formula & symmetry & case & method & remark & adsorption energy per F atom (against ½ F2, negative if bound, without zero-point energy) [eV] \\
\hline
cubic molybdenum & Im-3m, cubic & free-standing 1.78 nm thick (110) film, 8-atomic-layer slab, ordered F adsorption on the top side at a coverage of 7.1 × 10¹⁴ atoms/cm² & RPBE on rescaled r²SCAN geometries & not checked against measurements & -3.79 \\
cubic ruthenium aluminide & Pm-3m, cubic & free-standing 2.95 nm thick (110) film, 14-atomic-layer slab, ordered F adsorption on the top side at a coverage of 7.9 × 10¹⁴ atoms/cm² & DFT (r2SCAN) & not checked against measurements; magnetic here, unlike the bulk, perhaps spuriously & -3.74 \\
MoSi2 & I4/mmm & free-standing 0.59 nm thick (101) film, 6 atomic layers, both faces Si-terminated and cut 0.99 Å above the next Mo layer, with 7.4 F atoms/nm² adsorbed in an ordered layer on the top face & PBEsol on rescaled r²SCAN geometries & not checked against measurements & -4.02 \\
cubic cobalt disilicide & Fm-3m, cubic & free-standing 1.13 nm thick (110) film, 6-atomic-layer slab, ordered F adsorption on the top side at a coverage of 5 × 10¹⁴ atoms/cm² & PBEsol on rescaled r²SCAN geometries & not checked against measurements & -3.71 \\
cubic copper & Fm-3m, cubic & free-standing 1.24 nm thick (111) film, 6-atomic-layer slab, ordered F adsorption on the top side at a coverage of 9 × 10¹⁴ atoms/cm² & PBEsol on rescaled r²SCAN geometries & not checked against measurements & -2.69 \\